DFT results

With PBE0, we obtain for Li3BO3 (space group R3m) a net magnetic moment μ of 0.00 Bohr magnetons per atom.